Calculated properties

PbHfSn2O6 [No. 99]
functional: r2SCAN
heat of formation: -2.16 eV/atom

AlPd3 [No. 225]
functional: r2SCAN
heat of formation: -0.59 eV/atom

cadmium dichloride, atomically thin sheet
functional: BLYP
heat of formation: -1.13 eV/atom

Ga3In4As6Sb [No. 160]
functional: SOGGA11
remark: doubtful: it includes the strain energy of another functional's geometry
heat of formation: -0.14 eV/atom

AlCoCu2O4 [No. 164]
functional: PBEsol
heat of formation: -1.56 eV/atom

Al6Cu2IrPt [No. 156]
functional: rSCAN
remark: doubtful: it includes the strain energy of another functional's geometry
heat of formation: -0.65 eV/atom

Ni3PtCo2 [No. 156]
functional: WC
heat of formation: 0.06 eV/atom

InY2C [No. 194]
functional: r2SCAN+SOC
heat of formation: -0.58 eV/atom

MnCo3Pt2Ni2 [P-4m2]
functional: r2SCAN
heat of formation: -0.20 eV/atom

Pt2NbTaSe6Te2 [No. 156]
functional: PET-OMAD-S (machine-learned potential)
remark: doubtful: it includes the strain energy of another functional's geometry
heat of formation: -0.49 eV/atom

rubidium germanium trichloride [No. 148]
functional: PET-MAD-S 1.6 (machine-learned potential)
heat of formation: -1.47 eV/atom

AlPSSe3 [P1]
functional: r2SCAN
heat of formation: -0.54 eV/atom

GaAlMo4W2 [No. 2], P-1 order
functional: PBEsol
heat of formation: -0.16 eV/atom

C10H9IN2O [No. 2]
functional: r2SCAN+D3(BJ)
heat of formation: -0.12 eV/atom

Sn2Ge5Si [No. 25]
functional: PBEsol
heat of formation: 0.07 eV/atom

Mg4Zn3Se5Te2 [R3m]
functional: SevenNet-l3i5 (machine-learned potential)
heat of formation: -0.76 eV/atom